Simulation summary

TaZr3Mo3Al (space group R3) / PBEsol / volume 17.8 Å³/atom
In2Ga3As4Sb (space group Cm), in the unit cell of In2Al3As4Sb / r²SCAN (remark: without LO-TO splitting) / highest zone-center phonon 252 cm-1
Rb4RuO4 (space group C2/m), strained +2.25% in shear between [100] and [010] / r²SCAN / magnetic moment 0.22 μB/atom
Mg2BiAsO6 (space group Cmcm) / PBEsol / mean electronic relative permittivity 3.720 / long-wavelength refractive index (mean over directions) 1.929
cadmium germanium nitride (CdGeN2) (space group I-42d), (001) in-plane biaxial strain of +1.6% / PBEsol on HSE06 bands + spin-orbit coupling / electron mobility at 300 K (mean over directions) 817.5 cm²/(V s) / electron mobility at 300 K (in the strained plane, on average) 842.6 cm²/(V s) / electron mobility at 300 K (normal to the strained plane) 767.3 cm²/(V s) / hole mobility at 300 K (mean over directions) 46.06 cm²/(V s) / hole mobility at 300 K (in the strained plane, on average) 34.85 cm²/(V s) / hole mobility at 300 K (normal to the strained plane) 68.48 cm²/(V s)
K2TiBr4Cl2 (space group I4/mmm) / PBEsol (remark: doubtful) / hole mass (harmonic mean over directions) 0.986 m_e
Mo5W (space group P4/mmm) / EAM (force field) / volume 15.7 Å³/atom
ZnMoN2 (space group P6_3/mmc) / r²SCAN / volume 9.8 Å³/atom